Simulation summary

When an antiparallel bilayer of HfS2 on GaS sliding from AbbA BaC to AbbA CbA stacking (site letters run upward, cations lowercase and anions uppercase, layers constrained to equal in-plane lattice constants) is calculated with DFT (LDA) (remark: not checked against measurements), the peak interlayer shear stress (out of AbbA CbA stacking) is 498 MPa.
When the etch step (*O)SiCl3 + HF(g) → *OH + SiCl3F(g) (HF breaking the last Si-O back bond; once the site has reacted with 2 HCl) on SiO2 (amorphous, OH surface density 4.1/nm²) (reacting Si: initial d(Si-O) = 1.61 Å, d(Si-Cl) = 2.01, 2.03, 2.04 Å, 1.61 Å bond broken, 1.45 nm² supercell) is calculated with HSE06-D3(BJ)//r2SCAN+rVV10 (remark: not checked against measurements; one patch of a glass that a learned potential made; one site of one small amorphous model; the surface is metastable, as it has a lower form), the adsorption energy before reaction (negative if bound) is -0.61 eV, the reaction energy (from the separated reactants to the separated products) is 0.01 eV, the reaction energy (from the separated reactants to the separated products, at the best site found) is -0.14 eV and the reaction energy (from the separated reactants to the adsorbed products, before desorption) is -0.32 eV.
We ran RPBE on rescaled r2SCAN geometries on the Cl-S pair (Cl on Cu's site and S on Cu's site) in Cu (space group Fm-3m) (108-site supercell, 3.03 Å apart, on lattice sites 2.53 Å apart, sharing no host neighbours) (remark: the same calculation in r2SCAN missed its lab check on indium's pairs in Cu and Ag; the interaction reaches far, so further shells and periodic images may matter) and found that its binding energy (positive if they attract) is 0.418 eV.
We ran r2SCAN+rVV10//rev-vdW-DF2 on the fragmentation CH3NH2(a) → CH3(a) + NH2(a) on (210)-oriented TiSi with silicon termination (axis convention b < c < a) (remark: the same calculation in rev-vdW-DF2 missed its lab check) and found that its activation barrier from the adsorbed reactant is 2.27 eV and its energy of the transition state relative to the gas-phase reactant is 0.79 eV.
We ran rev-vdW-DF2 on surface decomposition of WOCl2* to WCl2* + O* on the Si termination of tetragonal-phase WSi2(112) and found that its W-O distance in the transition state (breaking bond) is 2.31 Å, its magnitude of the transition state's imaginary frequency (rigid slab) is 168 cm-1, its net Bader charge on the adsorbate in the transition state is -2.16 e and its zero-point correction to the forward barrier is -0.02 eV.
We ran B3LYP-D4/C-PCM with no outer waters on aqueous [Bi(OH)(H2O)5]²⁺ (pentagonal pyramidal, singlet) and found that its bond length from Bi to hydroxide is 2.106 Å, its shortest bond length from Bi to water is 2.491 Å and its longest bond length from Bi to water is 2.534 Å.
We ran r2SCAN+rVV10 on the reaction SiHCl3(g) → SiHCl2* + Cl* (dissociative adsorption) at the two atoms of one dimer (bare Si and bare Si) on otherwise bromine-terminated Si(001) 2x1 surface (cell cross-section 2.36 nm² parallel to the surface) and found that its length of the new Si-Si bond in the product is 2.38 Å and its length of the new Cl-Si bond in the product is 2.07 Å.
We ran HISS on fluorine incorporated in place of oxygen in an amorphous In-Zn-O network (In-to-Zn ratio of 2 to 1) (O site with d(O–Zn) = 1.90 Å and d(O–In) = 2.05, 2.08 Å in the defect-free cell, ε_F at CBM, μ = ½E(F2) and ½E(O2)) (remark: a learned potential made the glass; not checked against measurements; one site in one model) and found that its formation energy (charge +1) is -1.04 eV.
We ran scalar-relativistic r2SCAN on a two-atom system of uncharged Ge and Tc in free space (lowest-energy state found, μ > 0 for Tc(δ+) polarity) and found that its dipole moment (1.3 Å apart) is 0.90 D, its dipole moment (1.4 Å apart) is 0.76 D, its dipole moment (1.5 Å apart) is 1.03 D, its dipole moment (1.6 Å apart) is 0.70 D, its dipole moment (1.8 Å apart) is 1.50 D and its dipole moment (2 Å apart) is 1.87 D.
We ran DFT-r2SCAN on V_O in a-In-Zn-O (In:Zn = 1:2) (E_F at the CBM, referenced to ½O2) (remark: a learned potential made the glass; not checked against measurements; some of its traps are shallow in r2SCAN, and may ionise in a larger cell) and found that its standard deviation over sites of the formation energy (charge 0) is 0.33 eV.
We ran PBE0-D3(BJ)//ωB97X-D3(BJ) on the gas-phase ion-pair formation e⁻ + Mo(OH)3 → Mo(OH)2⁺ + OH⁻ + e⁻ (remark: not checked against measurements) and found that its thermochemical threshold energy at 0 K is 9.85 eV.
When RuCl2(CO)* dissociation into RuCl2* and CO* on Ru(0001) is calculated with rev-vdW-DF2 (remark: this method missed its lab check), the activation barrier from the adsorbed reactant is 0.15 eV.
When Si–O scission by 2 HF(aq) in the Si(OSiH3)2(OH)-OSiH3 cluster representing SiO2 (3 extra explicit H2O, [preassociated etchant] = 1 M, associative mechanism) is calculated with ωB97M-V/C-PCM//B3LYP-D4 (remark: this method missed its lab check; the change with temperature is unreliable), the log10 of the Eyring rate per bond in s⁻¹ (80 °C, 1 mol/L of preassociated etchant) is 0.4.
When the reaction Si-O + H2 → Si-H + H-O of one molecule with one Si-O bond in porous OSG (SiCOH) with CH3/Si = 2/3 (Si27C18O45H54 cell) (attack at the Si of one SiO3C1 unit, 1.62 Å bond picked for low saddle-point energy, leaving O shared by 2 Si with a bridging angle of 136°) is calculated with PBE0-D3(BJ) on r2SCAN+rVV10 geometries (remark: the glass is a bond-switching model), the calculated gap of the cell at Γ (before the molecule comes) is 7.70 eV, the calculated gap of the cell at Γ (with the molecule beside it, before it reacts) is 7.72 eV, the calculated gap of the cell at Γ (at the transition state) is 6.20 eV and the calculated gap of the cell at Γ (in the product) is 7.16 eV.
We ran PBEsol ΔSCF on r2SCAN+rVV10 geometries on a surface O atom (bonded to 2 Hf, and to Ga of the adsorbate; level with the adsorbate-free surface's top heavy atom) beside intact adsorbed GaEt3 on clean (-111) face of HfO2 in the monoclinic phase (surface coverage 0.76 nm⁻²) (remark: its lab check passed, but had no case like this) and found that its core-level O 1s binding energy (from the vacuum level of the adsorbate-free surface, calibrated to one measured line) is 535.06 eV and its core-level O 1s binding-energy shift (relative to the substrate's own line) is -0.59 eV.
We ran DFT-r2SCAN on interstitial O in GaAs (gallium arsenide) (charge 0, C1 symmetry, local vibrational mode: the highest of 2, an asymmetric As-O-Ga stretch) and found that its isotope shift of the harmonic wavenumber (¹⁸O in place of ¹⁶O at the defect's O) is -43.7 cm-1.